Calculations on the Ga_Hf–La_Zr pair in ZrHfO4 (space group Pc, no. 7) (an ordered alloy) with HSE (remark: some electrons of Ga_Hf–La_Zr(-4) may be the host's own; the host may rearrange around Ga_Hf–La_Zr(-4); some electrons of Ga_Hf(-3) may be the host's own; the host may rearrange around Ga_Hf(-3)) yield a binding energy (positive if they attract) (Ga_Hf(-3) + La_Zr(-1) → Ga_Hf–La_Zr(-4)) of -0.22 eV. Calculations on the (10-10) facet of AlY4N3 (space group P63/mmc, no. 194) (Y2AlN2-terminated, with Y4N2 beneath) with r²SCAN yield a tensile surface stress averaged over directions of -0.7 N/m.